Mo/o-ZrO2/Mo stack in short circuit ((001)-oriented Pca2_1 film, (110)-oriented metal), 8 cation planes thick, bcc Mo strained to fit the film, abrupt single-domain model, polarization counted from cubic fluorite, with 1/2 O added and 1/2 H added for each outermost cation at its top interface, polarized toward the top interface / RPBE on r2SCAN+rVV10 geometries (remark: not checked against measurements) / Φ_n(top interface) − Φ_n(stoichiometric top interface) -0.04 eV
shorted metal-ferroelectric-metal structure of Pca2_1 Hf0.5Zr0.5O2(001) with Ti-terminated TiN(111) as top and bottom electrodes, 8 cation planes thick, ordered alloy, rock-salt TiN strained to fit the film, abrupt single-domain model, polarization counted from cubic fluorite, with Ti in place of all the outermost cations at its top interface, polarized toward the top interface / TASK on r2SCAN+rVV10 geometries (remark: not checked against measurements; sensitive to spin; electrons in the film probably pin an interface's barrier; the film became distorted at an interface; the reference film became distorted at an interface) / Φ_n(top interface) − Φ_n(stoichiometric top interface) 0.19 eV
Pt(111)/Pca2_1-Hf0.5Zr0.5O2(111)/Pt(111) junction in short circuit, 6 cation planes thick, ordered alloy, fcc Pt strained to fit the film, abrupt single-domain model, polarization counted from cubic fluorite, with 1/2 H added for each outermost cation at its top interface, polarized away from the top interface / PBEsol on r2SCAN+rVV10 geometries (remark: not checked against measurements; an electrode reconstructed in the reference capacitor) / Φ_n(top interface) − Φ_n(stoichiometric top interface) -0.28 eV
shorted metal-ferroelectric-metal structure of Pca2_1 Hf0.5Zr0.5O2(001) with Ta-terminated TaN(111) as top and bottom electrodes, 8 cation planes (ordered alloy), rock-salt TaN under strain to fit the film, abrupt single-domain interfaces, polarization taken relative to cubic fluorite, top interface missing 1/2 O per outermost cation, polarized away from the top interface / LDA on r2SCAN+rVV10 geometries (remark: not checked against measurements; an electrode reconstructed; an electrode reconstructed in the reference capacitor) / Φ_n(top interface) − Φ_n(stoichiometric top interface) 0.22 eV